Calculated properties

formula; symmetry; theory; result
Ru3PtY2Ba6O18; P3m1; r²SCAN shifted to the HSE06 gap; "refractive index at 589 nm (across c) 2.30; refractive index at 589 nm (along c) 3.01"
Li2Mg3Si2; R3m; r²SCAN shifted to the HSE06 gap; "refractive index at 589 nm (across c) 4.72; refractive index at 589 nm (along c) 4.79"
C21H28Cl6O3; P1; r²SCAN+rVV10 shifted to the HSE06 gap; "refractive index at 589 nm (at 36° from b) 1.64; refractive index at 589 nm (at 24° from c) 1.75; refractive index at 589 nm (at 34° from a) 1.76"
ordered Sc2Se0.5S2.5; C2/m; r²SCAN shifted to the HSE06 gap; "refractive index at 589 nm (at 28° from c) 2.76; refractive index at 589 nm (along b) 2.95; refractive index at 589 nm (at 13° from a) 3.02"